r2SCAN+rVV10 gives one Al adatom on H/Si(100)-(2×1) with H–Si–Si–H dimers (remark: this method missed its lab check on barriers; may depend on the cell and k-mesh) an E_d (hopping, easiest direction) of 0.087 eV.

RPBE ΔSCF on r2SCAN+rVV10 geometries predicts that a surface Ta atom (bonded to 5 N, and to Cl of the adsorbate; 0.6 Å below the adsorbate-free surface's top heavy atom) beside reacted ClF3 (split into Cl (on Ta) and 3 × F (on Ta)) on distorted cubic TaN(100) without adsorbates (areal coverage of 0.65 per square nanometer) (remark: its lab check passed, but had no case like this; the thin slab distorts; the surface is metastable, as it has a lower form; the slab is probably too thin, so it may be 0.4 eV off; other products may be lower) has a XPS chemical shift of Ta 4f7/2 from the substrate component of 0.10 eV.

GGA-PBEsol predicts that interstitial silicon (Siᵢ) in LaSi₂ (lanthanum disilicide) (space group I4₁/amd, No. 141) (remark: not checked against measurements) has an effective energy of formation of the defect at 300 °C, stoichiometric crystal of 2.29 eV.

PBE0-D3(BJ)/SMD//B3LYP-D4 with 12 explicit outer waters predicts that the complexation equilibrium [Co(HO₂)(H₂O)₅]⁺ + HO₂⁻ ⇄ [Co(HO₂)₂(H₂O)₃] + 2 H₂O in water (ligand, in any protonation state: peroxide) (remark: the same calculation in ωB97M-V/SMD missed its lab check; the method's mean absolute error on like measurements is 2.2 log units) has a decadic logarithm of the complexation constant at 25 °C of 1.7.

r²SCAN predicts that oxygen vacancy near the interface of silicon (110) with SiO₂ (distance to interface 2 = 4.7 Å, in a-SiO₂, Si coordination number 2) (remark: one site in one model; shallow levels aren't counted) has an equilibrium charge state for any Fermi level position in the Si gap of 0.00 e.

r²SCAN predicts that a Zn atom (bonded to 4 O; to 5 O without the defect; 2.30 Å from the defect) at interstitial H (charge -1; as a hydroxyl; nearest metals Zn at 2.3 Å, Zn at 2.4 Å, Zn at 2.5 Å, In at 2.5 Å and Zn at 2.7 Å) in amorphous In-Ga-Zn-O (In:Ga:Zn = 2:1:3) (remark: not checked against measurements; a learned potential made the glass; it may ionize in a larger cell; metals trap two of the electrons, and in HSE06 such forms are almost never as stable as charge +1; includes a lasting rearrangement of the glass; without the cell's charged background, about 0.2 eV higher per unit of positive charge; with the core hole its sign may differ) has an initial-state Zn 1s core-level shift (CLS) from the mean Zn binding energy in the defect-free film of -0.04 eV and an initial-state ΔBE(Zn 1s) vs. the same atom without the defect of 0.21 eV.

r2SCAN ΔSCF on r2SCAN+rVV10 geometries predicts that a surface O atom (bonded to Si, and to Mo of the adsorbate; 0.4 Å below the adsorbate-free surface's top heavy atom) beside the adsorbed product of the step O-MoCl4* + N2H4 → O-MoCl3(NHNH2)* + HCl (earlier: MoCl5 binds at O-H and loses Cl as HCl) on silanol-terminated SiO₂ (α-cristobalite, (101) face) with 4.9 single ≡Si–OH sites per nm² (areal coverage of 0.61 per square nanometer) (remark: its lab check passed, but had no case like this; the product may have lower forms) has a binding energy E_b of the oxygen 1s level with respect to the vacuum level of the surface without adsorbates (calibrated to one measured line) of 537.44 eV, a XPS chemical shift of O 1s from the substrate component of -0.53 eV, a ΔBE_initial(O 1s) vs. substrate peak of 0.58 eV and a final-state contribution to the O 1s core-level shift relative to the substrate peak of -1.11 eV.

r²SCAN gives a boron–fluorine defect pair (B_Ga–F_N) in wurtzite gallium mononitride (charge 0, C3v symmetry, local vibrational mode: the 4th highest of 5, 2-fold degenerate, in a phonon gap) (remark: its lab check passed, but had no case like this) a harmonic vibrational frequency shift on substituting ¹⁰B for the defect's ¹¹B of 3.7 cm-1.

optB88-vdW//r2SCAN+rVV10 predicts that the reaction Mo(cht)(CO)3 → Mo(cht)(CO)2* + CO* (Mo(cht)(CO)3 = tricarbonyl(cycloheptatriene)molybdenum) at a full inhibitor layer of (dimethylamino)trimethylsilane (bound by SiMe3(NMe2) → SiC5H14N* + ½ H2; 2.0 per nm²), less one molecule per cell, on Mo (110), bare (simulation cell cross-section 1.54 nm²) (remark: not checked against measurements; from a constrained structure, not a true saddle) has a transition-state energy relative to the separated reactants of -5.07 eV, an activation barrier relative to the adsorbed state of -0.05 eV and an E_TS(inhibited) − E_TS(uninhibited), each at its best site of -0.42 eV.

transition-state theory on RPBE//r2SCAN+rVV10 predicts that the ligand transfer F* + HCl → Cl* + HF, which hands Cl to a top La atom (originally bonded to 9 F) on LaF₃(0001) slab (1.33 nm^2 surface supercell) (remark: r2SCAN+rVV10 missed its lab check on barriers; the products lie above the transition state) has a log10(rate/s⁻¹) per free site, from the gas at 1 Torr and 250 °C of -0.1 and a log10(rate/s⁻¹) per free site, from the gas at 1 Torr and 350 °C of 0.3.

rev-vdW-DF2 predicts that *SiH₃Cl → *SiH₂Cl + *H on Mo₃Si(110) (Si-terminated) (remark: this method missed its lab check; the top lies below the separated reactants or products) has an activation energy from the adsorbed reactant of 0.17 eV and a saddle-point energy with respect to the gaseous reactant of -1.40 eV.

ωB97M-V/SMD//B3LYP-D4 gives aqueous Si–N bond cleavage by HF at a Si(NH₂)-NH corner site of the Si₄(NH)₆ cage model of silicon nitride (other corners H-terminated) (adduct-free direct pathway, 1 M etchant, 3 added explicit waters) (remark: this method missed its lab check; ωB97M-V's Si-N barriers are far below those from measured etch rates) a gas-phase electronic energy component of the Gibbs free energy of activation at 25 °C of 91.6 kJ mol⁻¹, a ΔΔG‡_solv (continuum model, 25 °C) of -136.3 kJ mol⁻¹, a vibrational zero-point term in the activation Gibbs energy at T = 25 °C of 8.6 kJ mol⁻¹, a thermal enthalpy correction to ΔG‡ (excluding ZPE) at 25 °C of 4.7 kJ mol⁻¹ and a ΔG‡ − ΔH‡ at 25 °C (entropic term, −TΔS‡) of 40.9 kJ mol⁻¹.